Computed values

[ωB97X-D3(BJ)] gaseous Zr(OH)4: dipole moment = 0.07 D
[ωB97X-D3(BJ)] gaseous Hf(SiCl3)I3: dipole moment = 0.79 D
[ωB97X-D3(BJ)] gaseous ScBr2F: dipole moment = 0.45 D
[ωB97M-V without VV10//ωB97X-D3(BJ)] gaseous MgCp(OSiMe3), name: (cyclopentadienyl)(trimethylsiloxo)magnesium: dipole moment = 2.24 D
[rev-vdW-DF2] gaseous Ga(C8H11N2)2(Me) (C8H11N2 has SMILES CC(C)N=Cc1ccc[n-]1), derived from a hypothetical crystal (space group P21/c, 8 formula units per primitive cell) with the packing of the Al analogue: dipole moment = 1.06 D, mean Ga–N bond distance = 2.095 Å, mean Ga–C bond distance = 1.972 Å
[ωB97X-D3(BJ)] gaseous Pt(SiHClCH3)(CH3)(CO)2: dipole moment = 3.52 D
[ωB97X-D3(BJ)] gaseous Si(CH2CH3)4: dipole moment = 0.00 D
[rev-vdW-DF2] gaseous Ru(C3H9O3P)4H2 (C3H9O3P has SMILES COP(OC)OC), from the P-1 crystal, 6 f.u. per primitive cell: dipole moment = 1.16 D, mean Ru–P bond distance = 2.277 Å
[rev-vdW-DF2] gaseous Eu(C4H14NSi2)3(thf)2 (C4H14NSi2 has SMILES C[SiH](C)[N-][SiH](C)C), from the P21/c crystal, 4 f.u. per primitive cell: dipole moment = 1.41 D, mean Eu–N bond distance = 2.310 Å, mean Eu–O bond distance = 2.443 Å
[rev-vdW-DF2] gaseous Zn2(C6H14O2PSe2)4 (C6H14O2PSe2 has SMILES CC(C)OP(=[Se])([Se-])OC(C)C), from the C2/c crystal, 2 f.u. per primitive cell: dipole moment = 2.96 D, mean Zn–Se bond distance = 2.485 Å
[rev-vdW-DF2] gaseous NiC10F12H2O4, the monomer of Ni3(hfac)6, from the crystal with space group P21/c, 4 formula units per primitive cell, an ordered model of a disordered crystal: dipole moment = 0.01 D
[ωB97M-V without VV10//ωB97X-D3(BJ)] gaseous PdF(hfac), name: fluoro(hexafluoroacetylacetonato)palladium: dipole moment = 3.24 D